First-principles data

formula  symmetry  functional  cell volume per atom [Å^3/atom]
rhombohedral GaIn$_{4}$MgO$_{8}$  R3m  DFT-r2SCAN  13.0